DFT results

K2NiCl5 in I4mm, on the lattice of Rb2NiCl5 by HSE06 → maximum spin magnetic moment on a single atom 0.969 Bohr magnetons
Ba2Cu2BiSb in P-4m2 by LDA → volume per atom 27.6 Å³/atom
Y4Ag2ZnGa in R-3m by HSEsol → computed electronic band gap 0.00 eV
LaSr3Pd in I4mm by PBEsol → B_0 18 GPa